hybrid DFT (HSE06) run on Pb3GeO8 [Immm], temperature: 300 finished: maximum directional lattice thermal conductivity κ_lat at room temperature (BTE with HSE06 force constants) = 10.07 W/(m K), direction-averaged LTC in the isotopically pure limit at room temperature (phonon BTE at the HSE06 level) = 8.08 W/(m K), relative contribution of four-phonon processes to the scattering of heat-carrying modes at room temperature, from the Boltzmann transport equation with HSE06 = 9.9 %, phonon mean free path at which the normalized cumulative κL reaches 0.5 (BTE with HSE06, T = 300 K) = 23.5 nm, HSE06 lattice thermal conductivity in the a direction at room temperature from the phonon BTE = 10.07 W/(m K), HSE06 phonon thermal conductivity in the b direction at room temperature from Boltzmann transport theory = 6.54 W/(m K)
hybrid DFT (HSE06) run on La2TiO5 [#63], temperature: 300 finished: maximum directional lattice thermal conductivity κ_lat at room temperature (BTE with HSE06 force constants) = 4.80 W/(m K), direction-averaged LTC in the isotopically pure limit at room temperature (phonon BTE at the HSE06 level) = 3.19 W/(m K), relative contribution of four-phonon processes to the scattering of heat-carrying modes at room temperature, from the Boltzmann transport equation with HSE06 = 13.3 %, phonon mean free path at which the normalized cumulative κL reaches 0.5 (BTE with HSE06, T = 300 K) = 14.0 nm, HSE06 lattice thermal conductivity in the a direction at room temperature from the phonon BTE = 4.80 W/(m K), HSE06 phonon thermal conductivity in the b direction at room temperature from Boltzmann transport theory = 1.80 W/(m K)
hybrid DFT (HSE06) run on Mg2ZnS3 [Cmc21], temperature: 300, grain: 20 finished: maximum directional lattice thermal conductivity κ_lat at room temperature (BTE with HSE06 force constants) = 15.79 W/(m K), direction-averaged LTC in the isotopically pure limit at room temperature (phonon BTE at the HSE06 level) = 14.73 W/(m K), relative contribution of four-phonon processes to the scattering of heat-carrying modes at room temperature, from the Boltzmann transport equation with HSE06 = 9.1 %, phonon mean free path at which the normalized cumulative κL reaches 0.5 (BTE with HSE06, T = 300 K) = 103.2 nm, HSE06 lattice thermal conductivity in the a direction at room temperature from the phonon BTE = 12.89 W/(m K), HSE06 phonon thermal conductivity in the b direction at room temperature from Boltzmann transport theory = 13.74 W/(m K)
hybrid DFT (HSE06) run on YPS [#62] finished: maximum directional lattice thermal conductivity κ_lat at room temperature (BTE with HSE06 force constants) = 9.38 W/(m K)
hybrid DFT (HSE06) run on Ga4GeSb2Te [#82], temperature: 300 finished: maximum directional lattice thermal conductivity κ_lat at room temperature (BTE with HSE06 force constants) = 13.47 W/(m K), direction-averaged LTC in the isotopically pure limit at room temperature (phonon BTE at the HSE06 level) = 12.97 W/(m K), relative contribution of four-phonon processes to the scattering of heat-carrying modes at room temperature, from the Boltzmann transport equation with HSE06 = 9.0 %, phonon mean free path at which the normalized cumulative κL reaches 0.5 (BTE with HSE06, T = 300 K) = 130.4 nm, HSE06 lattice thermal conductivity in the a direction at room temperature from the phonon BTE = 13.47 W/(m K), HSE06 phonon thermal conductivity in the b direction at room temperature from Boltzmann transport theory = 13.47 W/(m K)
hybrid DFT (HSE06) run on pyrochlore yttrium pyrogermanate [#227], temperature: 300 finished: maximum directional lattice thermal conductivity κ_lat at room temperature (BTE with HSE06 force constants) = 6.33 W/(m K), direction-averaged LTC in the isotopically pure limit at room temperature (phonon BTE at the HSE06 level) = 6.35 W/(m K), relative contribution of four-phonon processes to the scattering of heat-carrying modes at room temperature, from the Boltzmann transport equation with HSE06 = 13.0 %, phonon mean free path at which the normalized cumulative κL reaches 0.5 (BTE with HSE06, T = 300 K) = 41.0 nm, HSE06 lattice thermal conductivity in the a direction at room temperature from the phonon BTE = 6.33 W/(m K), HSE06 phonon thermal conductivity in the b direction at room temperature from Boltzmann transport theory = 6.33 W/(m K)
hybrid DFT (HSE06) run on CaPtTeO6 [#149], temperature: 300 finished: maximum directional lattice thermal conductivity κ_lat at room temperature (BTE with HSE06 force constants) = 21.19 W/(m K), direction-averaged LTC in the isotopically pure limit at room temperature (phonon BTE at the HSE06 level) = 16.12 W/(m K), relative contribution of four-phonon processes to the scattering of heat-carrying modes at room temperature, from the Boltzmann transport equation with HSE06 = 4.3 %, phonon mean free path at which the normalized cumulative κL reaches 0.5 (BTE with HSE06, T = 300 K) = 52.9 nm, HSE06 lattice thermal conductivity in the a direction at room temperature from the phonon BTE = 21.19 W/(m K), HSE06 phonon thermal conductivity in the b direction at room temperature from Boltzmann transport theory = 21.19 W/(m K)
hybrid DFT (HSE06) run on pyrochlore lanthanum stannate, temperature: 300 finished: maximum directional lattice thermal conductivity κ_lat at room temperature (BTE with HSE06 force constants) = 6.47 W/(m K), direction-averaged LTC in the isotopically pure limit at room temperature (phonon BTE at the HSE06 level) = 6.49 W/(m K), relative contribution of four-phonon processes to the scattering of heat-carrying modes at room temperature, from the Boltzmann transport equation with HSE06 = 7.3 %, phonon mean free path at which the normalized cumulative κL reaches 0.5 (BTE with HSE06, T = 300 K) = 115.4 nm, HSE06 lattice thermal conductivity in the a direction at room temperature from the phonon BTE = 6.47 W/(m K), HSE06 phonon thermal conductivity in the b direction at room temperature from Boltzmann transport theory = 6.47 W/(m K)